rev-vdW-DF2 with HSE06 band edges gives Co_i in alpha-As2Se3 (atoms exchanged with reservoirs of the pure elements) (remark: a lower state may be missing; not checked against measurements) a formation energy (EF = Eg/2) of 0.73 eV and a ground-state defect charge for EF − EV = Eg/2 of 1 e.
B3LYP-D4/C-PCM predicts that the intermediate in the aqueous cleavage of the Si-O bond of Si(CH3)2(OH)-OSiH3 (a cluster model of a low-k organosilicate) by two HF (3 further explicit waters, etchant at 1 mol/L, its parts already together, associative path; at this point: adduct) has a Si-O bond distance (bond to the leaving group) of 1.685 angstrom, a Si–F bond distance (new bond) of 1.810 angstrom and a ∠(new bond, bond to LG) of 90 deg.